formula	space group	case	method	remark	result
BaIrNiSi₂	No. 119	Ag(Ir) center, substituted fraction x = 1/5	PBEsol	-	density of states N(E) averaged over approximately E_F ± 0.4 eV 0.566 states/eV per atom
IrCo₂Ga	No. 216	Mn(Co) center (next to 4 Co and 4 Ir), dopant: Mn, 12.5%	r²SCAN	-	density of states N(E) averaged over approximately E_F ± 0.4 eV 0.641 states/eV per atom; spin polarization around the Fermi energy -47.17 %; cell spin magnetic moment 16.31 Bohr magnetons; largest on-site spin moment 3.470 Bohr magnetons
ordered AlP₀.₅As₀.₅	No. 12	Si(P) center, substituted fraction x = 1/12	r²SCAN	-	density of states N(E) averaged over approximately E_F ± 0.4 eV 0.215 states/eV per atom
Nb2WMoSe8	P1	neutral Nb vacancy (site 1 of 2), 24-atom cell	HISS	doubtful: the cells may differ in a second way, such as a distortion that only some of them made, so their differences needn't come from the stated change	density of states N(E) averaged over approximately E_F ± 0.4 eV 0.254 states/eV per atom
Nb₄O₅	No. 137	-	HSE12	-	density of states N(E) averaged over approximately E_F ± 0.4 eV 0.134 states/eV per atom
inverse Heusler Fe₂CoGe	-	Ru(Ge) center, substituted fraction x = 1/8	EV93	-	density of states N(E) averaged over approximately E_F ± 0.4 eV 0.652 states/eV per atom; spin polarization around the Fermi energy -8.99 %; largest on-site spin moment 2.702 Bohr magnetons
IrRuO₄	No. 14	-	revTPSS	-	density of states N(E) averaged over approximately E_F ± 0.4 eV 0.563 states/eV per atom
cesium hexafluoroiridate(IV)	No. 225	neutral V(Ir) center, 36 atoms per supercell	LDA	-	density of states N(E) averaged over approximately E_F ± 0.4 eV 1.253 states/eV per atom; spin polarization around the Fermi energy -25.93 %; cell spin magnetic moment 5.823 Bohr magnetons; largest on-site spin moment 1.113 Bohr magnetons